DFT results

the gas-phase reaction ZnMe2(NHMe2) → ZnMe2 + HNMe2 / a collision-limit estimate on ωB97M(2)//PBE0-D3(BJ) (remark: not checked against measurements; at the collision or kT/h limit) / maximum possible log10 k∞ at 300 °C, k∞ in s⁻¹: 13.1
β-Si3N4(0001) with 6.0 Si-H and 6.0 NH per nm², reaction N-H* + SiMe3(NMe2) → N-SiMe3* + HNMe2 (SiMe3(NMe2) = (dimethylamino)trimethylsilane), 1.50 nm² cell, gas at 10 Pa / transition-state theory on ωB97M-V//r2SCAN+rVV10 (remark: r2SCAN+rVV10 missed its lab check on sticking probabilities) / log10 of net reaction events per site per second at 150 °C, disregarding competing reactions: -23.1 / log10 of net reaction events per site per second at 250 °C, disregarding competing reactions: -19.7 / log10 of net reaction events per site per second at 350 °C, disregarding competing reactions: -17.3 / log10 of net reaction events per site per second at 450 °C, disregarding competing reactions: -15.5